{"compound": "Ca4ErO(BO3)3", "space_group": "Cm", "method": "HSE", "remark": "4f levels left out", "theoretical bandgap [eV]": 6.25}
{"compound": "Sr2Rh5Zn5", "space_group": "Pmmm", "method": "r²SCAN", "theoretical bandgap [eV]": 0.00}
{"compound": "CsNaWS4", "space_group": "P2_1/m", "method": "HSE", "theoretical bandgap [eV]": 2.65}
{"compound": "Li2AgPuCl8", "space_group": "P-1", "method": "r2SCAN+U", "theoretical bandgap [eV]": 0.53}